Calculated properties

Calculations on rhombohedral AgNiPt2 (R-3m, #166) with PET-OMat-S (machine-learned potential) (remark: without LO-TO splitting) yield an ω_max(Γ) of 238 cm⁻¹. With PBEsol, we obtain for bismuth on the aluminum site in B8 aluminum arsenide (12.5% Bi) a N(E) within ~0.4 eV of E_F of 0.246 states/eV per atom.